First-principles data

According to HISS, Mg2YNi2 in I4/mmm has a DOS within ~0.2 eV of EF of 0.430 states/eV per atom.